Simulation summary

Calculations on Mg2NaCsAs2 (space group #99) with LDA yield a calculated minimum direct band gap of 0.858 eV.
Calculations on Al2InNP2 (space group #44) (pressure: 2 GPa) with r2SCAN yield an average volume per atom of 17.9 Å³ per atom.